Formula; Space group; Functional; Maximum site-projected spin moment [Bohr magnetons]
Eu3Pd20As6; Fm-3m; PBE+U; 6.730